Compound & Case & Theory & Remark & Energy barrier relative to the most stable pre-reaction complex at the bond [eV] \\
\hline
densified amorphous SiO2 & reaction Si-O + NH3 → Si-NH2 + H-O of one molecule with one Si-O bond, at one 1.62 Å bond picked as typical, with the attacked Si bonded to 4 O, and the leaving O to 2 Si at an angle of 137° to the bond & r²SCAN on r²SCAN+rVV10 geometries & barely checked against measurements; the glass is a bond-switching model; other bonds change too; probably about 0.2 eV too low, to judge by coupled cluster on molecules; includes the molecule's move from another atom, where it may react more easily; the attacked bond doesn't fully break & 2.36 \\